First-principles data

a parallel bilayer of WSe2 midway between AbA BcB and AbA CaC stacking, at -4% biaxial strain, sites lettered from the bottom, anions in capitals by optB86b-vdW (remark: not checked against measurements; sensitive to the choice of valence shells) => ΔE_tot w.r.t. AbA BcB stacking 13.04 meV per unit cell, interlayer separation measured between the facing planes of atoms 3.366 angstrom
a parallel bilayer of WS2 midway between AbA BcB and AbA CaC stacking, at +2% biaxial strain, sites lettered from the bottom, anions in capitals by DFT-LDA (remark: not checked against measurements) => ΔE_tot w.r.t. AbA BcB stacking 19.05 meV per unit cell, interlayer separation measured between the facing planes of atoms 3.049 angstrom
parallel bilayer of MoS2 with its upper layer shifted 5/12 of the cell's long diagonal from AbA AbA stacking, at +1% biaxial strain, sites lettered from the bottom, anions in capitals, AbA BcB is at 1/3 by r²SCAN+rVV10 (remark: not checked against measurements) => ΔE_tot w.r.t. AbA BcB stacking 8.60 meV per unit cell, interlayer separation measured between the facing planes of atoms 3.152 angstrom, electrostatic potential difference (vacuum above minus vacuum below) -37.0 mV
bilayer of MoSSe (Se-Mo-S from the bottom) on WSe2 with its upper layer shifted 7/12 of the cell's long diagonal from AbA AbA stacking, sites lettered from the bottom, anions in capitals, strained to a common lattice, AbA BcB is at 1/3 by r²SCAN+rVV10 (remark: not checked against measurements) => ΔE_tot w.r.t. AbA BcB stacking 8.34 meV per unit cell, interlayer separation measured between the facing planes of atoms 3.355 angstrom, electrostatic potential difference (vacuum above minus vacuum below) -732.7 mV
bilayer of H-MoSTe (Te-Mo-S from the bottom) on WSe2 with its upper layer shifted 7/12 of the cell's long diagonal from AbA AbA stacking, sites lettered from the bottom, anions in capitals, strained to a common lattice, AbA BcB is at 1/3 by r²SCAN+rVV10 (remark: not checked against measurements) => ΔE_tot w.r.t. AbA BcB stacking 3.14 meV per unit cell, interlayer separation measured between the facing planes of atoms 3.542 angstrom, electrostatic potential difference (vacuum above minus vacuum below) -1432.8 mV